DFT results

Q: What does HISS give for a normal Ge–Ge bond close to the interface between a nitrided GeO2 film and a (001)-oriented Ge substrate (1.1 Å into the Ge from interface 2, at a site bonded to 3 Ge + 1 N) (remark: one site in one model; one charge is only metastable; its rebonding leaves an atom further out short of a bond; the same calculation in HSE06 missed its lab check)?
A: The (+1/0) charge transition level above the Ge VBM is -1.26 eV.